clean W(110), full inhibitor layer of HCOOH (bound by HCOOH → CHO2* + ½ H2), 1.48 nm² periodic slab, molecular surface concentration 7.4 nm⁻² by r2SCAN+rVV10 (remark: the full layer is bonded otherwise than a lone molecule) => average O-W bond length to the surface 2.08 Å, average Bader charge on each molecule's largest adsorbed fragment -0.69 e, Δμz of the cell relative to the uninhibited surface, with z along the outward normal and positive meaning positive end outward 1.06 e Å